4H-SiC, chlorine-hydrogen pair (Cl_C–Hᵢ), at the k site of the C sublattice, magnetization 1 μB (charge state +1) and 0 μB (charge state 0), metastable geometry in charge state 0 by DD-r2SCAN (remark: depends on the cell's size; such values missed their lab check) -> vertical emission energy if radiative (electron capture at charge +1) 0.25 eV, vertical photoionization energy (electron release from charge 0) 1.15 eV, vertical emission energy if radiative (hole capture at charge 0) 2.35 eV, vertical photoionization energy (hole release from charge +1) 3.26 eV